Compound & Space group & Case & Theory & Remark & Result & lab value \\
\hline
cubic MgCu$_{2}$ & Fd$\bar{3}$m & at 10 GPa & PW91 & - & DOS within ~0.2 eV of E$_{F}$ 0.408 states/eV per atom & - \\
orthorhombic ordered Hf$_{0.5}$Ti$_{0.5}$Si$_{2}$ & F222 & - & LDA & - & DOS within ~0.2 eV of E$_{F}$ 0.353 states/eV per atom & - \\
rhombohedral VHfCN & R3m & +2% uniaxial strain along [1-100] & LDA & - & DOS within ~0.2 eV of E$_{F}$ 0.457 states/eV per atom; average electron speed at the Fermi level 3.980 10⁵ m/s & - \\
L11 NiCu & R$\bar{3}$m & - & PBE & - & DOS within ~0.2 eV of E$_{F}$ 0.908 states/eV per atom; average electron speed at the Fermi level 3.339 10⁵ m/s & - \\
orthorhombic PtPdSi$_{2}$ & Pmc2$_{1}$ & - & PBE & - & DOS within ~0.2 eV of E$_{F}$ 0.277 states/eV per atom & - \\
cubic BaWO$_{3}$ & Pm$\bar{3}$m & - & LDA & - & DOS within ~0.2 eV of E$_{F}$ 0.343 states/eV per atom & - \\
orthorhombic VWC & Pmn2$_{1}$ & +1.6% uniaxial strain along [100] & revPBE & - & DOS within ~0.2 eV of E$_{F}$ 0.533 states/eV per atom & - \\
tetragonal IrCoNiSi$_{6}$ & I4mm & -1.5% biaxial strain in the (001) plane & AM05 & - & DOS within ~0.2 eV of E$_{F}$ 0.275 states/eV per atom & - \\
hexagonal YLiSi & P$\bar{6}$2m & on the lattice of YAgSi & r2SCAN & doubtful & DOS within ~0.2 eV of E$_{F}$ 0.076 states/eV per atom & - \\
tetragonal MnSi$_{2}$ & I4/mmm & - & r2SCAN & - & DOS within ~0.2 eV of E$_{F}$ 0.205 states/eV per atom; average electron speed at the Fermi level 4.893 10⁵ m/s; spin polarization around the Fermi energy 83.89 %; maximum site-projected spin moment 1.157 Bohr magnetons; energy difference ΔE with respect to the I4/mcm phase -144.3 meV atom⁻¹ & - \\
trigonal Pt$_{2}$Al$_{3}$ & P$\bar{3}$m1 & - & vdW-DF-cx & - & DOS within ~0.2 eV of E$_{F}$ 0.172 states/eV per atom & - \\
cubic Fe$_{4}$N & P$\bar{4}$3m & - & PBE & doubtful & DOS within ~0.2 eV of E$_{F}$ 1.137 states/eV per atom & - \\
Hf3Nb3C4 & P3m1 & at 12 GPa & LDA & - & DOS within ~0.2 eV of E$_{F}$ 0.551 states/eV per atom & - \\
monoclinic TaTiS$_{2}$Se$_{2}$ & C2/m & -0.75% biaxial strain in the (100) plane & PBE+D3(BJ) & - & DOS within ~0.2 eV of E$_{F}$ 0.412 states/eV per atom; strain-induced change in total energy 1.354 meV atom⁻¹; average in-plane normal stress (+ tensile, − compressive) -1.349 GPa & - \\
trigonal Hf$_{2}$V & P$\bar{3}$m1 & -1% biaxial strain in the (0001) plane & PW91 & - & DOS within ~0.2 eV of E$_{F}$ 1.032 states/eV per atom & - \\
cubic Co$_{2}$VSi & Fm$\bar{3}$m & - & PBE & - & DOS within ~0.2 eV of E$_{F}$ 0.922 states/eV per atom; average electron speed at the Fermi level 2.046 10⁵ m/s; spin polarization around the Fermi energy 35.08 %; maximum site-projected spin moment 1.024 Bohr magnetons & - \\
orthorhombic PbBi$_{2}$RuO$_{6}$ & Pmm2 & - & optB86b-vdW & - & DOS within ~0.2 eV of E$_{F}$ 0.242 states/eV per atom & - \\
tetragonal ordered Nb$_{0.5}$Ta$_{0.5}$ & P4/mmm & - & PBE & - & DOS within ~0.2 eV of E$_{F}$ 1.205 states/eV per atom & - \\
hexagonal MnTe & P6$_{3}$/mmc & - & PBEsol & not the ground state; doubtful & DOS within ~0.2 eV of E$_{F}$ 1.153 states/eV per atom; average electron speed at the Fermi level 2.957 10⁵ m/s; spin polarization around the Fermi energy -46.39 %; maximum site-projected spin moment 3.148 Bohr magnetons & MnTe (NiAs type, P63/mmc): ordered moment 5 μB (for Mn) \\
Mn$_{2}$PBiS$_{6}$ & - & two-dimensional structure & LDA & - & DOS within ~0.2 eV of E$_{F}$ 0.695 states/eV per atom; spin polarization around the Fermi energy 21.76 %; maximum site-projected spin moment 3.370 Bohr magnetons & - \\
orthorhombic Mn$_{2}$CoO$_{3}$ & Immm & -1.6% biaxial strain in the (001) plane & PBEsol & - & DOS within ~0.2 eV of E$_{F}$ 0.561 states/eV per atom; spin polarization around the Fermi energy 4.10 %; maximum site-projected spin moment 4.021 Bohr magnetons; strain-induced change in total energy 3.466 meV atom⁻¹; average in-plane normal stress (+ tensile, − compressive) -3.354 GPa & - \\
Co6PdGaN2 & P4/mmm & +4.5% shear strain between [110] and [001] & PBE & - & DOS within ~0.2 eV of E$_{F}$ 1.062 states/eV per atom; spin polarization around the Fermi energy -56.90 %; maximum site-projected spin moment 1.415 Bohr magnetons & - \\
tetragonal CrTiHfN$_{3}$ & I4mm & +2.25% shear strain between [110] and [001] & r2SCAN & - & DOS within ~0.2 eV of E$_{F}$ 0.358 states/eV per atom; spin polarization around the Fermi energy 1.96 %; maximum site-projected spin moment 2.756 Bohr magnetons & - \\
gamma-MoC & P-6m2 & on the lattice of MoN & LAK & - & DOS within ~0.2 eV of E$_{F}$ 0.173 states/eV per atom; average electron speed at the Fermi level 6.062 10⁵ m/s & - \\
tetragonal ordered Si$_{1.5}$Ge$_{0.5}$C & I$\bar{4}$m2 & +0.8% uniaxial strain along [110] & PBEsol & - & DOS within ~0.2 eV of E$_{F}$ 0.197 states/eV per atom & - \\
nickeline (NiAs) & - & - & PBE & - & DOS within ~0.2 eV of E$_{F}$ 0.604 states/eV per atom; average electron speed at the Fermi level 5.221 10⁵ m/s & - \\
tetragonal Ir$_{2}$Pd & I4/mmm & +0.8% biaxial strain in the (001) plane & PBE+SOC & - & DOS within ~0.2 eV of E$_{F}$ 1.220 states/eV per atom; average electron speed at the Fermi level 3.855 10⁵ m/s & - \\
trigonal Ge$_{2}$InGaTe$_{5}$ & P3m1 & +1% biaxial strain in the (0001) plane & LDA & doubtful: the k-mesh, or the interpolation on it, may be too coarse & DOS within ~0.2 eV of E$_{F}$ 0.358 states/eV per atom & - \\
orthorhombic Mo$_{2}$Ti$_{2}$CN$_{3}$ & Pmm2 & - & PBE & - & DOS within ~0.2 eV of E$_{F}$ 0.568 states/eV per atom & - \\
orthorhombic TiW$_{5}$ & Cmmm & at 3 GPa & r2SCAN & - & DOS within ~0.2 eV of E$_{F}$ 0.595 states/eV per atom & - \\
cubic PtNiSi & F$\bar{4}$3m & -3% biaxial strain in the (110) plane & vdW-DF2 & - & DOS within ~0.2 eV of E$_{F}$ 0.447 states/eV per atom; average electron speed at the Fermi level 6.252 10⁵ m/s & - \\
L12 Ni3Fe & Pm-3m & - & PBE & - & DOS within ~0.2 eV of E$_{F}$ 0.732 states/eV per atom; spin polarization around the Fermi energy -58.47 %; maximum site-projected spin moment 2.942 Bohr magnetons & ordered moment 2.97 μB (Cu3Au type, for Fe, ordered, neutron diffraction) \\